First-principles data

* low-density a-InGaZnO4 (ρ = 5.24 g/cm³), Zn atom (bonded to 5 O; to 4 O without the defect; 3.89 Å from the defect) at interstitial H (charge -1; as a hydroxyl; nearest metals In at 2.6 Å, Zn at 2.6 Å, Ga at 3.0 Å, Ga at 3.0 Å and Ga at 3.1 Å): DFT-r2SCAN (remark: not checked against measurements; a learned potential made the glass; metals trap two of the electrons, and in HSE06 such forms are almost never as stable as charge +1; without the cell's charged background, about 0.2 eV higher per unit of positive charge; with the core hole its sign may differ) Zn 1s binding energy shift in the initial-state approximation, relative to the Zn mean in the pristine film 0.03 eV, initial-state zinc 1s core-electron binding energy minus that of the same atom without the defect -0.06 eV
* bare Mo(110), C atom (in C2H5; bonded to 2 H and C, and to 3 Mo of the surface) of the adsorbed product of the step ZnEt2 → ZnEt* + Et*, coverage 0.89 per nm²: PBEsol ΔSCF on r2SCAN+rVV10 geometries (remark: not checked against measurements; the product may have lower forms) C 1s binding energy shift relative to C bonded to 3 H and C in gas-phase diethylzinc, after adding the work function of the adsorbate-free surface -0.97 eV
* 2×1 reconstruction of the Si0.5Ge0.5 (100) surface terminated with one chlorine per dimerized atom, reaction Si2H6 → SiH2(SiH3)* + H* (opening one of the surface's Si-Ge bonds), 1.22 nm² periodic slab model: ωB97M-V//r2SCAN+rVV10 (remark: r2SCAN+rVV10 missed its lab check on barriers; a lower path may exist; one random arrangement of the alloy) ΔE‡ relative to the separated reactants 1.65 eV
* Si [Fd-3m], uniaxial strain εzz, z ⊥ (100), εxx = εyy = εxy = 0: HSE06 on r2SCAN geometries (remark: not checked against measurements; a rough estimate, from a coarse k-mesh) ideal strength under uniaxial strain (estimated at the r2SCAN peak strain) 31.0 GPa